DFT-PBEsol run on NbW4(1 1 0) surface (space group No. 139), 4.5 Å thin film finished: work function = 4.60 eV
DFT-PBEsol run on LaSbTe(1 0 0) surface (space group No. 129), 6.5 Å thin film finished: work function = 4.30 eV
DFT-PBE run on N2OTi2Zr(1 1 0) surface (space group No. 107), 10.9 Å thin film finished: work function = 2.41 eV
DFT-PBEsol run on IrRu(11-20) surface (space group No. 166), 8.1 Å thin film finished: work function = 4.69 eV
DFT-PBEsol run on AsBInP(11-20) surface (space group No. 156), 5.6 Å thin film finished: work function = 4.96 eV
DFT-PBE run on Au, (111) film, about 9 Å thick, with Mo for the outermost Au finished: work function = 5.08 eV
DFT (LDA) run on Ga2Zr(0 1 0) surface (space group No. 65), 6.5 Å thin film finished: work function = 4.25 eV
DFT-r2SCAN run on Heusler AlMn2V(1 1 0) surface (space group No. 225), 6.1 Å thin film (remark: doubtful) finished: work function = 4.92 eV
PBEsol+D3(BJ) run on AlCd(10-10) surface (space group No. 166), 4.3 Å thin film finished: work function = 4.16 eV
DFT (LDA) run on ZrSnS2Se2 (space group Pm), sheet, 2 layers (remark: doubtful) finished: work function = 6.28 eV
DFT-PBEsol run on ordered CoGe0.5Si0.5(1 0 0) surface (space group No. 4), 9.1 Å thin film finished: work function = 4.60 eV
DFT (LDA) run on LaMg2Ni(0 0 1) surface (space group No. 63), 12.4 Å thin film finished: work function = 3.41 eV